Computed values

| Formula | Space group | System | Theory | Remark | Result | measured |
|---|---|---|---|---|---|---|
| SiCl₃ | R3̄, no. 148 | at p = 2 GPa | HSE06+D3 | - | calculated smallest direct gap 6.442 eV | - |
| barium zinc oxide | Cmcm, no. 63 | +2% biaxial strain parallel to (010) | N12-SX | - | calculated smallest direct gap 3.842 eV | - |
| vacancy-ordered double perovskite Cs2TeBr6 | Fm-3m | - | DD-r²SCANH | - | calculated smallest direct gap 3.912 eV | - |
| ZnHg₃MgTe₅ | R3m, no. 160 | -1.2% [112̄0] uniaxial strain | HSE06 | - | calculated smallest direct gap 0.505 eV | - |
| tungsten tetrachloride oxide | P1̄, no. 2 | - | rVV10 | - | calculated smallest direct gap 1.839 eV | - |
| Al₂TlIn₂Sb₅ | Imm2, no. 44 | at p = 3 GPa | r²SCAN0 | - | calculated smallest direct gap 1.637 eV | - |
| PtRb₂F₄Cl₂ | I4/mmm, no. 139 | - | optB88-vdW | - | calculated smallest direct gap 1.709 eV | - |
| ZnHg₂MgTe₄ | P4̄m2, no. 115 | - | r2SCAN | - | calculated smallest direct gap 0.744 eV | - |
| MgBe₃Te₄ | P4̄3m, no. 215 | - | r2SCAN | - | calculated smallest direct gap 2.525 eV | - |
| Cs₃PS₃ | R3m, no. 160 | - | evGW0@r²SCAN | - | calculated smallest direct gap 4.411 eV | - |
| rock-salt BaO | Fm-3m | +2.4% biaxial strain in the (001) plane | EV93 | - | calculated smallest direct gap 2.339 eV | unstrained BaO (NaCl type, Fm-3m): smallest direct gap = 3.98 eV (single crystal, 2 K, direct gap at X point) |
| SrCaCl4 | Cmmm | - | r²SCAN+SOC | - | calculated smallest direct gap 5.971 eV | - |
| AuNO₂F₆ | P2/m, no. 10 | at p = 0.5 GPa | B3LYP | - | calculated smallest direct gap 4.371 eV | - |
| strontium hexafluoroplumbate(IV) | R3̄, no. 148 | at the lattice parameters of BaPbF₆ | TPSS | - | calculated smallest direct gap 3.020 eV | - |
| silver(I) selenate | Fddd, no. 70 | - | GW (G0W0 from r²SCAN) | - | calculated smallest direct gap 2.407 eV | - |
| wurtzite cadmium monosulfide | - | -1% [112̄0] uniaxial strain | HSE06 | - | calculated smallest direct gap 1.966 eV | unstrained CdS (P63mc): band gap = 2.42 eV (bulk) |
| SnCd₆O₈ | Fm3̄m, no. 225 | - | rSCAN | - | calculated smallest direct gap 0.546 eV | - |
| titanium(IV) oxide-II | Pbcn, no. 60 | -1.5% biaxial strain parallel to (001) | HSE06 | - | calculated smallest direct gap 4.176 eV | unstrained TiO2 (anatase, I41/amd): smallest direct gap = 3.5 eV |
| ZrHfS₂Te₂ | Cm, no. 8 | - | r2SCAN | doubtful: the gap is so narrow that the bands may be crossed or inverted | calculated smallest direct gap 0.431 eV | - |
| CdHgZn2Se4 | P3m1 | +6.75% shear strain between [11-20] and [1-100] | HSE06 | - | calculated smallest direct gap 0.920 eV; energy relative to the unstrained cell 7.090 meV/atom; shear stress 1.283 GPa | - |
| BaCF | C2/m, no. 12 | -1.2% biaxial strain parallel to (001) | DD-RSH-CAM | - | calculated smallest direct gap 6.787 eV | - |
| Li2InGaSe4 | I-42m | - | r²SCANh | - | calculated smallest direct gap 2.345 eV | - |
| GeInSbSe | P3m1 | - | HSE06+D3(BJ) | - | calculated smallest direct gap 0.440 eV; hole mass (harmonic mean over directions) 0.146 m_e | - |
| RbNa2P | Pmmn | - | r²SCAN0 | - | calculated smallest direct gap 1.719 eV | - |
| Al₂Ga₃As₃P₂ | Cm, no. 8 | - | evGW0@r²SCAN | - | calculated smallest direct gap 2.089 eV | - |
| SnBr2I2 | C2/c | at 1.5 GPa | HSE06+D3(BJ) | - | calculated smallest direct gap 2.871 eV | - |
| ordered Mg₀.₈Zn₀.₂O | I4/mmm, no. 139 | - | DD-r²SCANH | - | calculated smallest direct gap 7.048 eV | - |
| GeSi₂ | I4̄m2, no. 119 | -1% biaxial strain parallel to (001) | HSE06 | - | calculated smallest direct gap 1.249 eV | - |
| ordered Cd₀.₂Zn₀.₈Te | P3m1, no. 156 | +1% biaxial strain parallel to (0001) | DD-RSH-CAM | - | calculated smallest direct gap 2.176 eV | - |
| Al₂B₂PAs₃ | Cm, no. 8 | - | HSE06 | - | calculated smallest direct gap 1.156 eV | - |
| GeSiC2 | P-6m2 | +0.5% uniaxial strain along [11-20] | HSE06+D3(BJ) | - | calculated smallest direct gap 2.322 eV; energy relative to the unstrained cell 0.498 meV/atom; uniaxial stress, positive in tension 2.334 GPa | - |
| AlCd₂AgSe₄ | I4̄, no. 82 | at p = 2 GPa | DSH | - | calculated smallest direct gap 2.283 eV | - |